First-principles data

Within r²SCAN, BaAg$_{3}$Si$_{2}$ (space group C2/m, monoclinic) is found to have a first-neighbor distance r(Si–Si) of 2.33 Å, a shortest Ag–Si bond length of 2.57 Å and a shortest Ba–Si bond length of 3.43 Å.
Within r²SCAN, Sr$_{2}$Pd$_{6}$Sb$_{3}$ (space group P-62m, hexagonal) is found to have a shortest Pd–Sb bond length of 2.62 Å and a shortest Sr–Pd bond length of 3.24 Å.
Cs3NaPb4 (space group Cmcm) was studied in HSE06, where its calculated min. direct gap equals 1.10 eV, its calculated E$_{g}$ (with SOC) equals 0.83 eV and its calculated smallest same-k valence-to-conduction gap with SOC equals 0.99 eV.
Within r²SCAN, Mg2Cu3Ge (space group P63/mmc) is found to have a lightness in the CIE L*a*b* color space of 84, a CIE a* of -4, a CIELAB b* of 1 and a chroma (C*$_{ab}$) of 5.
Within r2SCAN+SOC, Ba$_{5}$SnBi$_{2}$ (space group Pnma, orthorhombic) is found to have a band gap E$_{g}$ including spin-orbit coupling (r2SCAN) of 0.46 eV.
Within r²SCAN, VMnRu$_{4}$Si$_{2}$ (space group R-3m, rhombohedral) is found to have a plasma frequency of 2.86 eV, a root-mean-square Fermi velocity of 3.42 ×10⁵ m/s, a ρ$_{0}$ × λ of 21.9 ×10⁻¹⁶ Ω m², a minimum plasma energy ħω_p of 2.51 eV, a highest plasma frequency ω$_{p}$ in any direction of 3.02 eV and a resistivity × MFP along the best axis of 20.4 ×10⁻¹⁶ Ω m².
La2PtTe (space group R-3m) was studied in r2SCAN+rVV10, where its g(E$_{F}$) equals 0.41 per eV per atom.
Sc$_{3}$CuN (space group Imma, orthorhombic) was studied in r²SCAN, where its ε′(633 nm) equals 5.5 and its imaginary relative permittivity (2nk) at 633 nm equals 13.